First-principles data

According to hybrid DFT (HSE06), an O atom (bonded to 1 H at 0.97 Å and 2 In at 2.09 to 2.13 Å; bonded to the added H; 0.9 Å into the amorphous InGaZnO4 from the interface) at a Ga vacancy with added 2 H (charge +1; 2.1 Å into the amorphous InGaZnO4 from the interface) in a stack of a-SiO₂/a-InGaZnO₄ stack (remark: one small model of the interface; includes a wider rearrangement of the stack; an unsure alignment; atoms move off their sites) has an IAO atomic charge of oxygen in the electronic ground state of -0.79 e.